trigonal CsScW2O8 (P-3m1, trigonal) was studied in derived from HSE06 and from the Bethe-Salpeter equation (on r2SCAN's bands), where its lowest singlet exciton energy (minimum HSE06 direct gap minus exciton binding energy) equals 3.87 eV.